Simulation summary

| Compound | Symmetry | System | Method | Remark | Result | expt. |
|---|---|---|---|---|---|---|
| AlBPSb | R3m | - | PBEsol+D3(BJ) | - | lowest zone-center optical phonon frequency (negative if imaginary) 93.11 cm-1 | - |
| InGaPSb | P3m1 | - | PET-OMat-S (machine-learned potential) | - | lowest zone-center optical phonon frequency (negative if imaginary) 43.27 cm-1 | - |
| Mg3Zn | Pm-3m | - | PET-OMat-S (machine-learned potential) | - | lowest zone-center optical phonon frequency (negative if imaginary) 116.5 cm-1 | - |
| wurtzite germanium carbide | P63mc | at 3 GPa | PBEsol | - | lowest zone-center optical phonon frequency (negative if imaginary) 150.1 cm-1; mean clamped-ion dielectric constant 7.861; static refractive index n(0) averaged over directions 2.804; optical birefringence (extraordinary minus ordinary) 0.060 | - |
| lanthanum yttrium aluminum oxide (LaYAl2O6) | P4/mmm | - | PBEsol | - | lowest zone-center optical phonon frequency (negative if imaginary) -78.99 cm-1 | - |
| titanium(II) selenide | P63/mmc | - | PBEsol | - | lowest zone-center optical phonon frequency (negative if imaginary) 174.6 cm-1 | - |
| In2PSb | P3m1 | - | PBE+D3 | - | lowest zone-center optical phonon frequency (negative if imaginary) 27.83 cm-1 | - |
| Li2SnF6 | P-31m | -0.5% uniaxial strain along [11-20] | PBE | - | lowest zone-center optical phonon frequency (negative if imaginary) 164.6 cm-1; mean clamped-ion dielectric constant 2.249; static refractive index n(0) averaged over directions 1.500 | - |
| indium scandium oxide (InSc3O6) | Cm | - | SevenNet-l3i5 (machine-learned potential) | - | lowest zone-center optical phonon frequency (negative if imaginary) 64.94 cm-1 | - |
| ordered Cd0.5Hg0.5S | P3m1 | -0.75% biaxial strain in the (0001) plane | PBEsol | - | lowest zone-center optical phonon frequency (negative if imaginary) 31.74 cm-1 | - |
| gallium(III) phosphate | I-4 | on the lattice of AlPO4 | SevenNet-0 (machine-learned potential) | - | lowest zone-center optical phonon frequency (negative if imaginary) 118.1 cm-1 | - |
| potassium palladium carbide (K2PdC2) | P-3m1 | - | vdW-DF-cx | - | lowest zone-center optical phonon frequency (negative if imaginary) 51.63 cm-1 | - |
| TaWCo4 | F-43m | - | PET-OMat-S (machine-learned potential) | - | lowest zone-center optical phonon frequency (negative if imaginary) -61.09 cm-1 | - |
| AlB2 | P6/mmm | +1.5% biaxial strain in the (10-10) plane | PBEsol | - | lowest zone-center optical phonon frequency (negative if imaginary) 267.2 cm-1 | - |
| ordered Ga0.5In0.5P | P3m1 | - | PET-OMAD-S (machine-learned potential) | - | lowest zone-center optical phonon frequency (negative if imaginary) 43.50 cm-1 | - |
| W2MoGeSi5 | Cm | - | PET-OMAD-S (machine-learned potential) | - | lowest zone-center optical phonon frequency (negative if imaginary) 133.9 cm-1 | - |
| PbHgTe2 | R-3m | - | PET-OMAD-S (machine-learned potential) | - | lowest zone-center optical phonon frequency (negative if imaginary) 48.27 cm-1 | - |
| sodium barium indium phosphide (NaBaIn3P4) | P-43m | - | PBE+D4 | doubtful | lowest zone-center optical phonon frequency (negative if imaginary) 60.37 cm-1 | - |
| beta-tritin tetranitride | - | - | PET-OMat-S+D3(BJ) (machine-learned potential) | - | lowest zone-center optical phonon frequency (negative if imaginary) -205.2 cm-1 | - |
| LiSb2NbO6 | P4mm | - | SevenNet-0+D3(BJ) (machine-learned potential) | - | lowest zone-center optical phonon frequency (negative if imaginary) -147.6 cm-1 | - |
| ordered Hf1.5Zr1.5Al3C5 | P3m1 | - | PET-OMAD-S (machine-learned potential) | - | lowest zone-center optical phonon frequency (negative if imaginary) 47.40 cm-1 | - |
| LiBSe2 | P3m1 | +1.5% biaxial strain in the (0001) plane | MACE-MPA-0 (machine-learned potential) | - | lowest zone-center optical phonon frequency (negative if imaginary) 78.11 cm-1 | - |
| Pb3NSb | Pm-3m | - | LDA | - | lowest zone-center optical phonon frequency (negative if imaginary) -149.3 cm-1 | - |
| ordered Ga0.5Al0.5N | P3m1 | - | LDA | - | lowest zone-center optical phonon frequency (negative if imaginary) 185.3 cm-1 | - |
| vanadium(IV) sulfide | P-3m1 | +3.6% biaxial strain in the (0001) plane | rVV10 | - | lowest zone-center optical phonon frequency (negative if imaginary) 114.1 cm-1 | - |
| BaSrTi2O6 | Cm | +1.5% biaxial strain in the (001) plane | PBEsol | - | lowest zone-center optical phonon frequency (negative if imaginary) 91.20 cm-1; mean clamped-ion dielectric constant 5.939; static refractive index n(0) averaged over directions 2.437 | Ba0.5Sr0.5TiO3 (alloy, Pm-3m): electronic permittivity 5.72 (298 K, square of refractive index, film deposited at 40% OMR, refractive index squared), refractive index 1.97 (film, at 800 nm) |
| α-anhydrous magnesium chloride | R-3m | - | PBE+D2 | - | lowest zone-center optical phonon frequency (negative if imaginary) 150.6 cm-1 | - |
| Al2PAs | P-4m2 | - | PBE | - | lowest zone-center optical phonon frequency (negative if imaginary) 120.7 cm-1; mean clamped-ion dielectric constant 8.833 | - |
| CdZnSeTe | R3m | -2.4% biaxial strain in the (10-10) plane | LDA | - | lowest zone-center optical phonon frequency (negative if imaginary) 27.70 cm-1 | - |
| ordered Cd0.5Hg0.5Te | P3m1 | - | PBEsol+D3 | - | lowest zone-center optical phonon frequency (negative if imaginary) 14.24 cm-1 | - |
| hcp platinum | P63/mmc | +4.5% biaxial strain in the (0001) plane, other dimensions held | EAM (force field) | - | lowest zone-center optical phonon frequency (negative if imaginary) 53.10 cm-1 | - |
| cobalt zirconium silicide (Co2ZrSi2) | I4/mmm | -2.25% uniaxial strain along [110] | PBEsol | - | lowest zone-center optical phonon frequency (negative if imaginary) 171.9 cm-1 | - |